Compound, System, Functional, Remark, Result
fluorinated w-ZnO(10-10) (11.9 F/nm²), "ligand transfer F* + GeCl4 → Cl* + GeFCl3, which hands Cl to a top Zn atom (originally bonded to 4 F and 1 O), periodic surface cell, 1.34 nm² in area", rev-vdW-DF2//r2SCAN+rVV10, "not checked against measurements; the surface is metastable, as it has a lower form", "pre-reaction adsorption energy, negative for a bound state -0.40 eV; reaction energy from the separated reactants to the separated products -0.41 eV; reaction energy before product desorption, relative to the separated reactants -0.76 eV; energy change on desorption of the gaseous product 0.35 eV"
amorphous SiO2 with an OH coverage of 4.1 nm⁻², "etch step (*O)3Si(OH) + FNO(g) → (*O)3SiF + OH(NO)(g) (FNO replacing OH), Si site with initial Si–O bond lengths of 1.59, 1.61, 1.64 and 1.65 Å, cell area 1.45 nm²", ωB97M-V//r2SCAN+rVV10, "not checked against measurements; one patch of a glass that a learned potential made; one site of one small amorphous model; the surface is metastable, as it has a lower form", "pre-reaction adsorption energy, negative for a bound state -0.44 eV; reaction energy from the separated reactants to the separated products -0.56 eV; reaction energy before product desorption, relative to the separated reactants -0.75 eV; energy change on desorption of the gaseous product 0.19 eV"
(2×1) Si(100) with one chlorine atom chemisorbed on each atom of the surface dimers, "etch step (*Si)2(*SiCl)Si• + NF3(g) → (*Si)2(*SiCl)SiF + NF2(g) (the dangling bond taking F from NF3), simulation box with 1.18 nm² in-plane area", HSE06-D3(BJ)//r2SCAN+rVV10 with a CCSD(T) cluster correction, not checked against measurements, pre-reaction adsorption energy (negative = favorable) -0.12 eV; reaction energy from separated reactants to separated products -3.27 eV; energy of the adsorbed products relative to the separated reactants -3.38 eV; E_des of the gaseous product 0.11 eV
otherwise chlorine-covered germanium (001)-(2×1) surface, "reaction SiH2Cl2(g) → SiHCl2* + H* (dissociative adsorption) at the two atoms of one dimer (bare Ge and bare Ge), slab model with a 2.56 nm² lateral cell", rev-vdW-DF2//r2SCAN+rVV10, not checked against measurements, "adsorption energy prior to reaction, negative for binding -0.67 eV; energy change on going from the separated reactants to the product -1.22 eV"
"(010)-oriented β-Ga2O3 with a hydroxylated surface, 5.8 terminal and 5.8 bridge-bonded OH per nm²", "reaction O-H* + TiCl4 → O-TiCl3* + HCl (first ligand exchange), slab model with a 1.37 nm² lateral cell", ωB97M-V//r2SCAN+rVV10, not checked against measurements, "adsorption energy prior to reaction, negative for binding -1.87 eV; energy of reaction from isolated reactants to isolated products, at the best site identified -1.58 eV"
"H-precovered GaN(0001), reaction site excepted", "reaction NH3(g) + CH3* → NH2* + CH4(g) (exchange with a surface group; the molecule's H atom bonds to the surface group's C atom, and the rest of the molecule stays on the surface) at a surface B atom next to Ga, θ_H = 0.75 ML, neighbouring Ga site occupied by H, cell area 1.05 nm²", ωB97M-V//r2SCAN+rVV10, not checked against measurements, "adsorption energy prior to reaction, negative for binding -1.95 eV; reaction energy from separated reactants to separated products -0.96 eV; reaction energy ΔE, separated reactants → adsorbed products (before desorption) -1.19 eV; ΔE_des of the gaseous product 0.23 eV"
β-Si3N4(0001) with mixed NH2 (6.0 per nm²) and NH (6.0 per nm²) termination, "reaction N-H* + Ta(NtBu)(NEt2)3 → N-Ta(NtBu)(NEt2)2* + HNEt2 (first ligand exchange), slab model with a 1.50 nm² lateral cell", ωB97M-V//r2SCAN+rVV10, not checked against measurements, "adsorption energy prior to reaction, negative for binding -1.13 eV; reaction energy from separated reactants to separated products -0.72 eV; energy of reaction from isolated reactants to isolated products, at the best site identified -0.86 eV; reaction energy ΔE, separated reactants → adsorbed products (before desorption) -0.41 eV"
"Si0.5Ge0.5(100)-(2×1), with one H on each dimer atom", "etch step (*Ge)(*Si)Si(OH)2 + H2O(g) → (*Si)Si(OH)3 + *GeH (H2O breaking the Si-Ge back bond; once the site has reacted with 1 H2O), at the Si that starts bonded to O at 1.64, O at 1.65, Si at 2.36 and Ge at 2.40 Å, whose 2.40 Å bond breaks, 1.22 nm² cell", r2SCAN+rVV10, not checked against measurements; one random arrangement of the alloy, pre-reaction adsorption energy (negative = favorable) -0.51 eV; E_rxn (product minus isolated reactants) -0.69 eV
CaF2(111), "ligand transfer F* + AlCl(CH3)2 → Cl* + AlF(CH3)2, which hands Cl to a top Ca atom (originally bonded to 7 F), periodic surface cell, 1.52 nm² in area", r2SCAN+rVV10, not checked against measurements, "pre-reaction adsorption energy, negative for a bound state -1.84 eV; reaction energy from the separated reactants to the separated products -0.41 eV; reaction energy before product desorption, relative to the separated reactants -2.30 eV; energy change on desorption of the gaseous product 1.90 eV"
4H-SiC(0001) with bilayer steps and an adsorbed H layer, "reaction SiH3(g) + H* → SiH4(g) (abstraction by a radical) at a surface C atom at a step's edge, slab model with a 2.62 nm² lateral cell", rev-vdW-DF2//r2SCAN+rVV10, not checked against measurements, "adsorption energy prior to reaction, negative for binding -0.24 eV; reaction energy from separated reactants to separated products 0.43 eV; reaction energy ΔE, separated reactants → adsorbed products (before desorption) 0.20 eV; ΔE_des of the gaseous product 0.22 eV"
adsorbate-free Si0.25Ge0.75(001)-(2×1), "reaction PH3(g) → PH2* + H* (dissociative adsorption) at the two atoms of one dimer (bare Si and bare Si), slab model with a 2.51 nm² lateral cell", RPBE//r2SCAN+rVV10, not checked against measurements; one random arrangement of the alloy, "adsorption energy prior to reaction, negative for binding -0.66 eV; energy change on going from the separated reactants to the product -1.67 eV"
Cl-covered Ge(001)-2×1, "reaction H2(g) + Cl* → H* + HCl(g) (exchange with a surface group; the two bonds swap partners) at a surface Sn atom next to Ge, slab model with a 2.56 nm² lateral cell", rev-vdW-DF2//r2SCAN+rVV10, not checked against measurements, "adsorption energy prior to reaction, negative for binding -0.03 eV; reaction energy from separated reactants to separated products 0.72 eV; reaction energy ΔE, separated reactants → adsorbed products (before desorption) 0.54 eV; ΔE_des of the gaseous product 0.18 eV"
pristine CoSi2(111) with its top three atomic layers stacked Si/Co/Si, "etch step CCl4(g) → CCl3 (near the surface, with no covalent bond to it) + Cl (on 1 Co and 1 Si) (CCl4 breaking its C-Cl bond), periodic surface cell, 1.10 nm² in area", rev-vdW-DF2//r2SCAN+rVV10, not checked against measurements, "pre-reaction adsorption energy, negative for a bound state -0.37 eV"
amorphous HfO2 with 6.7 OH per nm², "reaction O-H* + AlEt3 → O-AlEt2* + C2H6 (first ligand exchange), 1.19 nm² cell", ωB97M-V//r2SCAN+rVV10, not checked against measurements; one patch of a glass that a learned potential made, "adsorption energy prior to reaction, negative for binding -2.00 eV; reaction energy from separated reactants to separated products -3.23 eV; energy of reaction from isolated reactants to isolated products, at the best site identified -3.52 eV; reaction energy ΔE, separated reactants → adsorbed products (before desorption) -3.57 eV; ΔE_des of the gaseous product 0.35 eV"
bare Al(111) surface, "etch step HCl(g) → Cl (on 1 Al) + H (on 3 Al) (HCl breaking its H-Cl bond), periodic surface cell, 1.10 nm² in area", rev-vdW-DF2//r2SCAN+rVV10, not checked against measurements, "pre-reaction adsorption energy, negative for a bound state -0.19 eV; energy change from the separated reactants to the product -1.12 eV"
adsorbate-free α-Al2O3(0001) surface, "reaction H2 → H* + H* (dissociative adsorption), slab model with a 1.37 nm² lateral cell", r2SCAN+rVV10, not checked against measurements, "adsorption energy prior to reaction, negative for binding -0.23 eV; energy change on going from the separated reactants to the product -0.49 eV"